monoclinic IGZO (InGaZnO4) in P2/m, Cr substituting for Ga, with its cations ordered, net spin 1 μB at charge +2 and 2 μB at charge +1 | HSE (remark: such energies were too low in their lab check) | vertical emission energy if radiative (electron capture at charge +2) 1.49 eV | vertical photoionization energy (hole release from charge +2) 1.53 eV
amorphous SiO2 with 4.1×10¹⁴ OH/cm², reaction O-H* + SiH(NMe2)3 → O-SiH(NMe2)2* + HNMe2 (SiH(NMe2)3 = tris(dimethylamino)silane), 1.45 nm² cell, gas at 10 Pa | transition-state theory on rev-vdW-DF2//r²SCAN+rVV10 (remark: this method missed its lab check on sticking probabilities; one patch of a glass that a learned potential made; the slab has a lower form) | Arrhenius activation energy of the reaction from the adsorbed state (250 °C) 0.71 eV | log10 of the rate constant of the reaction from the adsorbed state in s⁻¹ (250 °C) 5.5 | log10 of the reverse rate constant in s⁻¹ (250 °C) 3.6 | log10 of the reaction probability per collision (250 °C) -3.8
Mo adatom (single) on Mo(110), top layer Mo_3Co in composition | transition-state theory on RPBE with PBEsol's prefactor (remark: not checked against measurements; the added element's arrangement is assumed; the prefactor is assumed, and may be tenfold off) | rate per path of exchange with a surface atom (25 °C) 1.7e-05 s⁻¹ | rate per path of exchange with a surface atom (100 °C) 0.049 s⁻¹ | rate per path of exchange with a surface atom (250 °C) 430 s⁻¹ | rate per path of exchange with a surface atom (400 °C) 67000 s⁻¹
Si(110) with an adlayer of H, band of the bend of GeH bonded to Ge and two Si (4 modes per cell) at the reacting site before the step H* + H* → H2(g) (at two bonded surface atoms (Ge-H and Ge-H)), 1.3 nm² cell | GGA-PBEsol (remark: not checked against measurements; rough, from few k-points) | infrared intensity (per cell, summed over both in-plane directions) 1000 km/mol
C at the (11-23)[1-100] symmetric tilt grain boundary of hcp Ru, one solute atom per 0.83 nm² | RPBE (remark: only its sign in r2SCAN was checked against measurements) | Rice-Wang change in the work of separation per solute atom (negative if embrittling) (solute at its most stable site on either fracture surface) -0.65 eV
freestanding polar orthorhombic (Pmn2_1) HfO2 (011) slab with 5 cation layers, indexed on a 3.4 × 5.1 × 3.8 Å cell, with 2 H2O taken up on each face per 43 Å² cell, faces named by its polarization as cut | r²SCAN+rVV10 (remark: not checked against measurements; the film left that phase as it relaxed, and what it became depends on the search) | effective coordination number in cation layer 1 (counted from the polarization's positive face) 6.5 | effective coordination number in cation layer 2 (counted from the polarization's positive face) 6.7 | effective coordination number in cation layer 3 (counted from the polarization's positive face) 6.7 | effective coordination number in cation layer 4 (counted from the polarization's positive face) 6.7 | effective coordination number in cation layer 5 (counted from the polarization's positive face) 6.5
an intermediate of the gas-phase ligand exchange Al(CH3)3 + AlI3 → Al(CH3)2I + Al(CH3)I2, singlet, with both the old and the new bonds | ωB97X-D3(BJ) | entropy at 298 K and 1 bar relative to the separated reactants -180.7 J/(mol K) | Al-Al distance (additional bond between the two reactants) 2.83 Å | Al-Al Mayer bond order (additional bond between the two reactants) 0.15 | total Hirshfeld charge on the first reactant's atoms 0.05 e